Crystal & Symmetry & System & Method & Remark & Result & measured \\
\hline
ordered GaAs$_{0.2}$Sb$_{0.8}$ & No. 160 & - & GGA-PBEsol & - & volume per atom 27 A^3/atom & - \\
corundum-type indium(III) oxide & - & +1.5% shear, axes [1$\bar{1}$00] and [0001] & GGA-PBEsol & - & total energy per atom referenced to zero strain 0.523 meV atom⁻¹; stress in shear 0.900 GPa & - \\
rhombohedral perovskite LAO & - & +3% [0001] uniaxial strain, lateral dimensions fixed & HSE06+D3(BJ) & - & theoretical E$_{gap}$ 5.5 eV & unstrained LaAlO3 (perovskite, R-3c): band gap 5.6 eV \\
FeLaSrO$_{4}$ & No. 63 & - & PW91 & - & density of states within about 0.4 eV of the Fermi energy 0.304 states/eV per atom; spin polarization around the Fermi energy -50.94 % & - \\
ordered Hf$_{0.2}$Zr$_{0.8}$N & No. 87 & biaxially strained by +2.4% in the (100) plane & MACE-MPA-0 (machine-learned potential) & - & total energy per atom referenced to zero strain 20.19 meV atom⁻¹; half-trace of the in-plane stress tensor (compression negative) 10.64 GPa & - \\
ZnMg$_{2}$O$_{3}$ & No. 71 & biaxially strained by +3% in the (001) plane & rigid-ion Morse (force field) & - & volume per atom 10 A^3/atom & - \\
AlGaAsSb & No. 156 & -1.5% equibiaxial strain in (0001), other strain components zero & PET-MAD-S 1.6 (machine-learned potential) & without LO-TO splitting & maximum zone-center phonon frequency (no LO-TO splitting) 367 cm^-1 & - \\
gamma-TiAl & P4/mmm & - & GGA-PBEsol & - & density of states within about 0.2 eV of the Fermi energy 0.914 states/eV per atom; Fermi velocity averaged over the Fermi surface 3.686 10⁵ m/s & - \\
HgZnSeTe & R3m & - & PBE+D3(BJ) & without LO-TO splitting & maximum zone-center phonon frequency (no LO-TO splitting) 176 cm^-1 & - \\
ReMoTe$_{4}$ & No. 187 & - & rVV10 & - & formation enthalpy 0.0 eV/atom & - \\
titanium(IV) sulfide & No. 164 & - & PBE+D3(BJ) & doubtful & density of states within about 0.2 eV of the Fermi energy 0.179 states/eV per atom & - \\
manganese bromide & No. 12 & at 1.5 GPa & HSE & - & magnetic moment per atom 0.0 Bohr magnetons per atom & - \\